Computed values

Calculations on monoclinic Sn$_2$SrBaS$_4$ (space group P2/m) with PET-OMat-S (machine-learned potential) yield a VRH shear modulus G of 26.46 GPa, a VRH Young's modulus of 67.45 GPa, a ν$_{VRH}$ of 0.275, a v$_L$ (polycrystal) of 4.429 km s⁻¹, a polycrystalline shear wave velocity of 2.469 km s⁻¹ and a Debye temperature Θ$_D$ from the average sound velocity of 268.8 K. With Stillinger-Weber (force field), we obtain for rhombohedral Hg$_4$S$_2$SeTe (space group R3m) a VRH shear modulus G of 17.91 GPa, a VRH Young's modulus of 48.42 GPa, an elastic tensor component C$_{11}$ of 77.50 GPa, an elastic tensor component C$_{12}$ of 42.12 GPa, an elastic tensor component C$_{13}$ of 41.10 GPa and an elastic tensor component C$_{33}$ of 88.03 GPa. Calculations on trigonal YScN$_2$ (space group P-3m1) with GGA-PBEsol yield a VRH shear modulus G of 138.9 GPa, a VRH Young's modulus of 334.4 GPa, an elastic tensor component C$_{11}$ of 367.8 GPa, an elastic tensor component C$_{12}$ of 97.84 GPa, an elastic tensor component C$_{13}$ of 94.62 GPa and an elastic tensor component C$_{33}$ of 380.3 GPa. Calculations on BaInAs (space group P3m1) with PET-MAD-S 1.6 (machine-learned potential) yield a VRH shear modulus G of 22.36 GPa, a VRH Young's modulus of 56.05 GPa, an elastic tensor component C$_{11}$ of 69.33 GPa, an elastic tensor component C$_{12}$ of 19.89 GPa, an elastic tensor component C$_{13}$ of 26.87 GPa and an elastic tensor component C$_{33}$ of 55.32 GPa.